First-principles data

According to DFT (r2SCAN), WTiSi2 (Imm2) has a cell length a of 3.117 Å, a b lattice parameter of 7.828 Å, a lattice parameter c of 4.792 Å, a density of 8.177 g cm⁻³ and a ⟨dNN⟩ of 2.567 Å.